Computed values

A N–vacancy defect pair (N_O–V_O) in ZnO (q = -1, point group Cs) was studied in PBEsol at r2SCAN's lattice, where its interatomic distance d_N–Zn from the defect N, averaged over 4 adjacent Zn atoms equals 1.915 Å.